Computed values

Compound & Symmetry & Theory & Alloy formation enthalpy from the I4/mmm parent compounds ZrAl3 and HfAl3 [meV per atom] \\
\hline
HfZr3Al12 & Amm2 & MACE-MPA-0 (machine-learned potential) & -0.020 \\